Computed values

When a Zr–Si defect pair (Zr_{Al}–Si_{Al}) in α-aluminum(III) oxide [No. 167] (charge -1, spin 1/2, about C1 symmetry, nucleus: O with 1 Si at 1.75 Å and 3 Al at 1.87 to 2.13 Å, 3.58 Å from the atom with the most spin) is calculated with HSE06 hybrid DFT (remark: this charge is never the stable one), the net p spin on the atom (in its PAW sphere) is 0.003 electrons.